Computed values

CdInSbSe [R3m], Ga substituting for Cd, 1 in 7
functional: mBEEF
remark: doubtful: it includes the strain energy of another functional's geometry
substitutional energy: 1.04 eV

zirconium titanium niobium nitride (Zr₂Ti₃NbN₆) [Pmm2, no. 25], V_Zr⁰ (site 2 of 2), 48-atom cell, from the pure elements
functional: r2SCAN
formation energy: 3.14 eV